Calculated properties

SnHfS2Se2 in #8 (-4.5% uniaxial strain along [001], other dimensions held) was studied in rVV10, where its DOS within ~0.2 eV of E_F equals 0.218 states/eV per atom, its total energy per atom referenced to zero strain equals 14.10 meV per atom and its σ (uniaxial, tension positive) equals -4.213 GPa.